a-InGaZnO4 obtained at a quenching rate of 3 K ps⁻¹, Ga atom (bonded to 4 O; 3.93 Å from the defect) at an O vacancy holding one H (charge -1; as H on metal; the missing O was bonded to 1 In and 2 Ga; nearest metals Ga at 1.6 Å, In at 1.6 Å, Ga at 2.2 Å, In at 3.1 Å and Ga at 3.6 Å); r2SCAN meta-GGA (remark: such values missed their lab check; a learned potential made the glass; metals trap two of the electrons, and in HSE06 such forms are almost never as stable as charge +1); ⁷¹Ga NMR quadrupolar coupling parameter C_Q: 25.7 MHz; EFG asymmetry parameter η: 0.31
gas-phase reaction MoOF4 + SiH(NH2)3 → MoH(OSi(NH2)3)F4, second reactant: a molecular model of a hydride on nitride; surface modeled: silicon nitride; r2SCAN-D4//ωB97X-D3(BJ) (remark: not checked against measurements; another of the model's groups binds in the highest saddle, which may lie too low); activation enthalpy at 298 K relative to the separated reactants on the singlet surface: 44.4 kJ mol⁻¹
Si2H6 on unpassivated, bare Ta(110), coverage 0.81 per nm², reacted: split into Si2H2 (on Ta) and 4 × H (on Ta), 4 Si-H bonds opened; r2SCAN+rVV10 (remark: some Bader basins are ill defined); Bader charge of the adsorbate, summed over its original atoms: -3.39 e
SiH2I(ads) → SiH2(ads) + I(ads) on C54-TiSi2(131) (Si/Ti termination, a < b < c); optB88-vdW//rev-vdW-DF2 (remark: the same calculation in rev-vdW-DF2 missed its lab check; no saddle was found on the path); maximum energy along the proposed reaction path, relative to the adsorbed reactant: 0.00 eV
silicon (Si), complex of carbon in an interstitial position and tin on a lattice site (C_i–Sn_Si), charge -1, spin 1/2, about Cs symmetry, nucleus: Sn with 4 Si at 2.55 to 2.63 Å, part of the defect, 3.24 Å from the atom with the most spin; DD-PBE0 on HSE06 geometries (remark: probably depends on the cell's size); local spin population from Voronoi analysis: 0.030 electrons
gaseous MoOCl(OEt), name: chloro(ethoxo)oxomolybdenum; ωB97M-V without VV10//ωB97X-D3(BJ) (remark: not checked against measurements); static electronic polarizability (αxx + αyy + αzz)/3: 12.9 Å^3
aluminum nitride (AlN), chlorine-on-nitrogen substitution (ClN), charge -1, spin 1/2, about Cs symmetry, nucleus: Al with 4 N at 1.87 to 1.90 Å, 5.22 Å from the atom with the most spin, mean of 2 alike; r2SCAN on HSE06 geometries (remark: the sign means little, as η is near 1); ²⁷Al quadrupolar coupling constant: -2.40 MHz
zinc-blende Si0.5Ge0.5 in No. 216, silicon–germanium divacancy (VSi–VGe), atomically ordered alloy, nearly Cs-symmetric defect with q = +1 and S = 1/2; PBEsol on HSE06 geometries; summed spin population Σρ(Ge): 0.44 electrons; summed spin population Σρ(Si): 0.56 electrons
Ni(CO)2(PF3)⁻ + CO⁺ ion-pair channel of gas-phase Ni(CO)3(PF3) under electron impact; r2SCAN-D4//ωB97X-D3(BJ) (remark: not checked against measurements); thermodynamic threshold energy at 0 K: 13.73 eV
bare Pd(111), etch step HF(g) → F (on 3 Pd) + H (on 3 Pd) (HF breaking its H-F bond), 1.05 nm² cell; r2SCAN+rVV10 (remark: r2SCAN+rVV10's magnetism here may be an artefact); zero-point energy contribution to the activation energy from the adsorbed state: -0.14 eV; zero-point vibrational energy correction to the TS energy, with separated reactants as the zero of energy: -0.13 eV; zero-point correction to the adsorption energy before reaction: 0.01 eV; ΔZPE of reaction (separated reactants → product): -0.05 eV
amorphous In-Ga oxide (In:Ga = 1:2), In atom (bonded to 6 O; 3.89 Å from the defect) at interstitial H (charge +1; as a hydroxyl; nearest metals Ga at 2.3 Å, In at 2.5 Å, In at 2.5 Å, Ga at 2.7 Å and Ga at 2.9 Å); r2SCAN meta-GGA (remark: not checked against measurements; a learned potential made the glass; without the cell's charged background, about 0.2 eV higher per unit of positive charge; with the core hole its sign may differ); initial-state In 1s core-level binding energy shift relative to the In average in the defect-free film: -0.32 eV; In 1s binding energy shift in the initial-state approximation, relative to the same atom without the defect: 0.20 eV
baddeleyite-type hafnium oxide, manganese-on-hafnium substitution (MnHf), charge +2, spin 5/2, about C1 symmetry, nucleus: Mn with 6 O at 1.83 to 2.05 Å, part of the defect and with the most spin; DD-PBE0 on HSE06 geometries; local spin population from Voronoi analysis: 2.922 electrons